DFT results

amorphous phase of InGaZnO4 (270 K/ps quench), O atom (bonded to 2 In, 1 Ga and 1 Zn at 1.88 to 2.36 Å), quenched sample no. 7, free of defects by r2SCAN with semicore states (remark: such values missed their lab check; a learned potential made the glass) → ¹⁷O NMR quadrupolar coupling parameter C_Q 2.74 MHz